Q: What does GGA-PBEsol give for ordered Si₁.₅Ge₁.₅N₄ (space group Pm)?
A: The energy of mixing ΔE_mix (reference states: Si₃N₄ and Ge₃N₄, both in space group P63/m) is 12.33 meV per atom.

Q: What does HSE give for ordered Si₀.₅Ge₂.₅N₄ (space group Pm) (remark: doubtful: it includes the strain energy of another functional's geometry)?
A: The energy of mixing ΔE_mix (reference states: Si₃N₄ and Ge₃N₄, both in space group P63/m) is 10.40 meV per atom.